Crystal & Space group & Theory & Lowest optical vibration [cm⁻¹] & Highest vibration at Γ, with the longitudinal shift [cm⁻¹] & Total width of the hyperbolic ranges [cm⁻¹] & Lowest polar vibration [cm⁻¹] \\
\hline
NbO₂(ClO₂) & P2₁ & r²SCAN+rVV10 & 60 & 933 & 648 & 60 \\